Computed values

Within binary-encounter-Bethe (BEB) theory on Hartree-Fock orbitals with an ωB97M-V threshold, gaseous AlH2(SiMe3) (name: dihydrido(trimethylsilyl)aluminium) (remark: this method missed its lab check) is found to have a maximum total ionisation cross section by electron impact of 16.3 Å².
an Ga3-coordinated Se that takes the place of an N dangling-bond atom near the interface of Si3N4 deposited on polar-face GaN (1.1 Å into the GaN from interface 2, the N face, (000-1), of GaN against Si3N4) was studied in HISS (remark: one site in one model; a metastable level in HSE06; the defect moves or rebonds away from this site; the carrier is trapped on other atoms nearby; its depth differs with its charge; the same calculation in HSE06 missed its lab check), where its (+2/+1) charge transition level above the VBM of GaN equals 1.84 eV.
A Zn atom (bonded to 4 O; 3.53 Å from the defect) at interstitial H (charge -1; as a hydroxyl; nearest metals Zn at 2.4 Å, Zn at 2.6 Å, In at 2.7 Å, In at 2.8 Å and In at 2.8 Å) in amorphous In-Zn oxide (In:Zn = 2:1) was studied in r²SCAN (remark: not checked against measurements; a learned potential made the glass; it may ionize in a larger cell; metals trap two of the electrons, and in HSE06 such forms are almost never as stable as charge +1; without the cell's charged background, about 0.2 eV higher per unit of positive charge; with the core hole its sign may differ), where its initial-state Zn 1s core-level binding energy shift relative to the Zn average in the defect-free film equals -0.19 eV and its Zn 1s binding energy shift in the initial-state approximation, relative to the same atom without the defect equals 0.11 eV.
Within r²SCAN with HSE06 band edges, Ir substituting for Pb in TiZrPb2O6 [R3m] (on the 3a site with 9 O neighbours at a mean 2.77 Å) (remark: a lower state may be missing; spin-orbit coupling matters here, and is left out; less sure for a partly filled d or f shell; the host's gap is unsure) is found to have an E(+2/+4) - E_VBM of 0.83 eV, an E_CBM - E(+2/+4) of 3.05 eV, an acceptor ionization energy (-1/0) of 1.80 eV and an E_CBM - E(-1/0) of 2.07 eV.